First-principles data

Ti(OSiH3)2(OH)-OSiH3(aq), reactant state, dash marks the bond to be attacked by ωB97M-V/SMD//B3LYP-D4 -> Ti-O Wiberg bond order (bond to the leaving group) 0.95, intrinsic atomic orbital charge on the central Ti 1.52 e, intrinsic atomic orbital charge on the leaving O -0.88 e, HOMO energy -10.796 eV, LUMO energy (may be a diffuse state) 0.553 eV
orthorhombic ZrSi2 (No. 63), vacancy-mediated migration of Ni, on Zr's site, paired with a Zr vacancy, axes c < a < b by optB86b-vdW on r²SCAN geometries (remark: not checked against measurements; activation energies built on it missed their lab check) -> migration barrier (along [100]) 3.71 eV, upper bound on the migration barrier (within the (010) plane) 3.84 eV, upper bound on the migration barrier (in all three dimensions) 5.23 eV, top of the highest hop in which the guest moves (above the lowest guest-vacancy pair) 1.84 eV
non-crystalline InGaZnO4 with OH, rearranged, then with 6.9 bromine per nm² replacing OH, recoil ejection of InBr from the surface, InBr kicked as a whole normal to and out of the surface, 3 In-O and 2 In-Br bonds to the surface, In lying 1.83 Å below the top atom, 1.16 nm² lateral cell, 0 K by HSE06 on r²SCAN geometries (remark: not checked against measurements; a learned potential made the glass) -> frozen-atom removal energy (to take neutral InBr far away with every atom frozen) 6.70 eV
zinc-blende BN, Ti substitutional on B, charge -1, spin 1, about Td symmetry, nucleus: B with 4 N at 1.49 to 1.59 Å, 2.61 Å from the atom with the most spin, mean of 12 alike by r²SCAN on HSE06 geometries -> quadrupole coupling eQVzz/h of ¹¹B -0.61 MHz, net spin on the atom (in its Voronoi cell) 0.013 electrons
amorphous indium gallium zinc oxide with an atomic ratio of In:Ga:Zn = 4:1:1, O atom (bonded to 3 In and 1 Ga; 2.84 Å from the defect) at interstitial H (charge -1; as H on metal; nearest metals Zn at 1.8 Å, In at 1.8 Å, Zn at 3.2 Å, Ga at 3.4 Å and Ga at 3.7 Å) by r²SCAN (remark: not checked against measurements; a learned potential made the glass; usually not the lowest form at this charge; includes a lasting rearrangement of the glass; without the cell's charged background, about 0.2 eV higher per unit of positive charge; with the core hole its sign may differ) -> initial-state O 1s binding-energy shift (relative to its element's mean in the defect-free film) -0.32 eV, initial-state O 1s binding-energy shift (relative to the same atom without the defect) 0.02 eV
oxygen at an interstitial site near the junction of monoclinic-phase HfO2(001) and amorphous SiO2, 0.3 Å into the monoclinic HfO2 from interface 2, bonded to 2 O at charge +2, bonded to 2 Hf + 1 Si at charge -2 by HSE (remark: one site in one model) -> net spin moment (charge state +2) 0.00 μB, length of the O atom's shortest bond, to O (charge state +2) 1.413 Å, intrinsic atomic orbital (IAO) charge of the O atom (charge state +2) 0.01 e
alpha-Al2O3 (R-3c), Cl on O's site next to F on O's site, charge +1, spin 1/2, about C1 symmetry, nucleus: F with 2 Al at 1.77 to 1.81 Å, part of the defect, 2.51 Å from the atom with the most spin by PBEsol on HSE06 geometries (remark: this charge is never the stable one; in a test radical the isotropic part was over 25% off the all-electron value) -> isotropic ¹⁹F hyperfine coupling a 1485 MHz, axial ¹⁹F hyperfine coupling b (A∥ = a + 2b) 102 MHz
near-interface V_O–F defect in the Al2SiO5/GaN(0001) stack, 0.8 Å into amorphous Al2SiO5 from interface 1 (Ga face, (0001), of GaN) by r²SCAN (remark: one site in one model; shallow levels aren't counted) -> stable charge across the gap of GaN 1 e